First-principles data

Within LDA, NaLiHgTe2 [I-4m2] (remark: without LO-TO splitting) is found to have a highest zone-center phonon frequency of 274 cm⁻¹. Within r2SCAN, monoclinic NbTaV2C4 [#12] is found to have a volume of 10.1 Å³ per atom.